Simulation summary

At the HSE06 level, GdTeSe2O in No. 129 (+3.6% shear deformation between [100] and [001]) shows a calculated band gap of 0.00 eV.
According to r²SCAN+SOC, NaCaLaBr6 in No. 143 (under biaxial strain of -0.75% in the (11-20) plane) has a strain energy per atom of 0.506 meV atom⁻¹ and an avg. in-plane stress (+ = tension) of -0.383 GPa.
According to MGGAC, Cu3Au-type TiPt3 (uniaxial strain ε = -2% along [111]) has an electronic density of states near the Fermi level (within about 0.2 eV) of 0.338 states/eV per atom and a mean carrier speed at the Fermi energy of 2.796 10⁵ m/s.
At the PBEsol level, Cd7S2Se2Te3 in R3m (remark: without LO-TO splitting) shows a highest-frequency Γ mode without LO–TO splitting of 272 cm-1.